Formula; Space group; Case; lab value; Functional; Remark; ΔEf [eV per atom]
NbWSi2C4; P3m1; -; -; HSE06; doubtful: it includes the strain energy of another functional's geometry; 0.13
Ag4Hg2Sn2Se3STe4; Cm; -; -; r2SCAN; doubtful: it includes the strain energy of another functional's geometry; -0.22
RuRh4; R-3m; -; -; HSE06; doubtful: it includes the strain energy of another functional's geometry; 0.02
BaPbHf2O6; Imm2; -; -; AM05; doubtful: it includes the strain energy of another functional's geometry; -2.94
MnCoGe; P-62m; -; -; HSE06; doubtful: it includes the strain energy of another functional's geometry; -0.17
SbAsTe3; Pnma; -; -; r2SCAN+D3(BJ)-ATM; -; -0.05
TaPd2Cu; P4/mmm; -; -; r2SCAN+SOC; -; -0.25
Na2CdCl4; Cmmm; -; -; LDA; -; -1.68
Rh2AgAuP4O16; C2/m; -; -; MACE-MPA-0 (machine-learned potential); -; -1.55
NaAg3ZrS4; P-43m; -; -; r2SCAN; -; -0.91
Mg2BiN; R-3m; -; -; MS1; doubtful: it includes the strain energy of another functional's geometry; -0.55
La4Al3InSe8; Cm; -; -; PET-OMat-S (machine-learned potential); -; -1.37
SrGeV2O8; C2/m; -; -; PBEsol; -; -2.45
Mg3WN4; C2/m; -; -; PET-OMat-S+D3(BJ) (machine-learned potential); -; -0.99
KNaGe2As2; P3m1; -; -; r2SCAN; -; -0.38
AgSnBi; F-43m; -; -; PET-OMAD-S (machine-learned potential); -; 0.04
Nb2SnPb3; Fdd2; -; -; PET-MAD-S 1.6 (machine-learned potential); -; 0.05
BaNbRhO6; P312; -; -; SevenNet-0 (machine-learned potential); -; -1.96
Rh2Pt7; P-31m; -; -; r2SCAN; -; 0.00
Cu2InSi; P21/m; -; -; PBEsol; -; -0.02
Ti3V2C5; C2/m; -; -; HSE06; doubtful: it includes the strain energy of another functional's geometry; -0.84
In3GaTeSe3; Pm; two-dimensional crystal, 1 layer; -; HSE06+D3(BJ); doubtful: it includes the strain energy of another functional's geometry; -0.44
stannite Cu2HgSnSe4; I-42m; -; -; HSE06; doubtful: it includes the strain energy of another functional's geometry; -0.39
HfPt2Au; P4/mmm; -; -; r2SCAN+SOC; -; -0.86
SrPdAs; P63/mmc; -; -; OFR2; doubtful: it includes the strain energy of another functional's geometry; -1.01
ScBiSe; P4/nmm; -; -; HSE06; doubtful: it includes the strain energy of another functional's geometry; -1.14
InGaAl2S4Se2; Cm; -; -; LDA; doubtful: it includes the strain energy of another functional's geometry; -0.82
Ca8Pd5AuZn2; Fmm2; -; -; r2SCAN; -; -0.63
In2Te5; Cmc21; -; In2Te5 (phase not stated): formation enthalpy = -175.3 kJ/mol (298.15 K); BEEF-vdW; doubtful: it includes the strain energy of another functional's geometry; -0.21
V3Mo2Pd; P4/mmm; -; -; PET-OMat-S (machine-learned potential); -; -0.11
HfPdGa2; Pnma; -; -; PET-MAD-S 1.6 (machine-learned potential); -; -0.63
Cd6Zn4Se2TeS7; Pm; -; -; MACE-MPA-0 (machine-learned potential); -; -0.62